CsIn₂PuCl₆ in C2 | r²SCAN+U | nearest neighbours (Pu–Cl) 2.72 Å | nearest neighbours (In–Cl) 2.82 Å | nearest neighbours (Cs–Cl) 3.41 Å
YHf2In4 in I4/mmm | DFT-r2SCAN | nearest neighbours (Hf–Hf) 2.98 Å | nearest neighbours (In–In) 3.00 Å | nearest neighbours (Y–In) 3.13 Å